Simulation summary

1. CdHg₂S₃SeZn (space group Cm, #8): r2SCAN+rVV10 bulk modulus 64 GPa
2. CoGa2S4 (space group I-4): HSE06 hybrid DFT computed band gap Eg 3.10 eV